## Ga2P2Sr in P63/mmc
PET-OMAD-S (machine-learned potential) results
softest optical mode frequency at q = 0 (negative if unstable): 50.48 cm⁻¹

## CsI2In in P-3m1
GGA-PBE results
softest optical mode frequency at q = 0 (negative if unstable): 25.32 cm⁻¹
one-third of the trace of the high-frequency dielectric tensor: 3.917
direction-averaged n(0): 1.979

## InGa2AlO6 in Cm
GGA-PBE results
softest optical mode frequency at q = 0 (negative if unstable): 69.19 cm⁻¹

## Ba2O6PbSn in Fm-3m
r²SCAN results
softest optical mode frequency at q = 0 (negative if unstable): -103.9 cm⁻¹

## MnFe2Ni3 in C2/m
MACE-MPA-0 (machine-learned potential) results
softest optical mode frequency at q = 0 (negative if unstable): 108.3 cm⁻¹

## Li4Ag2ZnSn in R3m
MACE-MPA-0 (machine-learned potential) results
softest optical mode frequency at q = 0 (negative if unstable): 53.58 cm⁻¹

## GeS in R3m
LDA results
softest optical mode frequency at q = 0 (negative if unstable): 78.27 cm⁻¹

## wurtzite CuCl in P63mc, +1% biaxial strain in the (0001) plane, other dimensions held
PW91 results
softest optical mode frequency at q = 0 (negative if unstable): 43.70 cm⁻¹

## CdI2-type PtSe2, (0001) in-plane biaxial strain of -1%
PBE+D3(BJ) results
softest optical mode frequency at q = 0 (negative if unstable): 162.0 cm⁻¹

## GePb3C3Sn in R3m
PET-OMAD-S (machine-learned potential) results
softest optical mode frequency at q = 0 (negative if unstable): 16.86 cm⁻¹

## SbSe5Ta in I4mm
MACE-MPA-0 (machine-learned potential) results
softest optical mode frequency at q = 0 (negative if unstable): -40.61 cm⁻¹

## AsIn8N7 in Fmm2
GFN1-xTB (tight binding) results
softest optical mode frequency at q = 0 (negative if unstable): 49.20 cm⁻¹

## Ge6SSe5 in C2/m
PET-OMat-S (machine-learned potential) results
softest optical mode frequency at q = 0 (negative if unstable): -114.3 cm⁻¹

## ScSi2VO8 in I-4m2
SevenNet-l3i5 (machine-learned potential) results
softest optical mode frequency at q = 0 (negative if unstable): -137.7 cm⁻¹

## wurtzite GaN in P63mc, -1% biaxial strain in the (0001) plane
r²SCAN results
softest optical mode frequency at q = 0 (negative if unstable): 141.1 cm⁻¹
one-third of the trace of the high-frequency dielectric tensor: 5.371
direction-averaged n(0): 2.317
measured: unstrained GaN (hexagonal, P63mc): refractive index 2.33 (at 1240 nm, at 1 eV); unstrained GaN (wurtzite, P63mc): electronic permittivity 5.35 (high-frequency)

## Ba3HfNb2O9 in P4/mmm
MACE-MPA-0 (machine-learned potential) results
softest optical mode frequency at q = 0 (negative if unstable): 59.48 cm⁻¹